Computed values

the gas-phase oxidative addition Ru(tmm)(CO)2 + N2H4 → Ru(NH2)2(tmm)(CO)2, tmm: trimethylenemethane; PBE0-D3(BJ)//ωB97X-D3(BJ) (remark: the same calculation in ωB97M-V missed its lab check on activation energies; spin-contaminated); ΔH‡ (298 K, singlet path, vs. separated reactants) 175.2 kJ mol⁻¹